DFT results

r²SCAN+rVV10 predicts that the reaction H2O(g) → OH* + H* (dissociative adsorption) at facing atoms of two dimer rows (bare Si and bare Si) on bare Si(001)-2×1 (2.36 nm² cell) (remark: its k-points omit Γ, so the gap may be too wide) has a highest occupied level of the slab (before the step, relative to vacuum) of -5.35 eV and a lowest unoccupied level of the slab (before the step, relative to vacuum) of -4.77 eV.
r²SCAN+rVV10 predicts that the reaction O-H* + O-SiMe(OMe)2* → (O)2SiMe(OMe)* + MeOH (later ligand exchange; following O-H* + SiMe(OMe)3 → O-SiMe(OMe)2* + MeOH; the grafted Si is bonded to one O of the surface) on SiO2 (amorphous, OH coverage 4.1 nm⁻²) (1.45 nm² cell) (remark: one patch of a glass that a learned potential made) has a highest occupied level of the slab (after the step, with any gaseous product gone, relative to vacuum) of -7.78 eV, a lowest unoccupied level of the slab (after the step, with any gaseous product gone, relative to vacuum) of -1.45 eV and a change in the cell's outward dipole (after the step, with any gaseous product gone, from the surface before the step) of -0.14 e Å.
r²SCAN+rVV10 gives the reaction N-Ti(NH2)2(NMe2)* + NH3 → N-Ti(NH2)3* + HNMe2 (co-reactant's ligand exchange; following N-H* + Ti(NMe2)4 → N-Ti(NMe2)3* + HNMe2 and then N-Ti(NMe2)3* + NH3 → N-Ti(NH2)(NMe2)2* + HNMe2 and then N-Ti(NH2)(NMe2)2* + NH3 → N-Ti(NH2)2(NMe2)* + HNMe2; the grafted Ti is bonded to one NH of the surface) on β-Si3N4(0001) surface with 6.0 NH2/nm² and 6.0 NH/nm² (1.50 nm² cell) a highest occupied level of the slab (before the step, relative to vacuum) of -4.43 eV, a lowest unoccupied level of the slab (before the step, relative to vacuum) of -1.28 eV and a change in the cell's outward dipole (at the transition state, from the surface before the step) of -0.06 e Å.
r²SCAN+rVV10 predicts that the etch step SF4(g) → F (on 1 Ge) + SF3 (on 1 Ge) (SF4 breaking its S-F bond) on bare Ge(111), with adatoms and rest atoms (2×2) (1.66 nm² cell) (remark: its k-points omit Γ, so the gap may be too wide) has a highest occupied level of the slab (before the step, relative to vacuum) of -4.79 eV and a lowest unoccupied level of the slab (before the step, relative to vacuum) of -4.20 eV.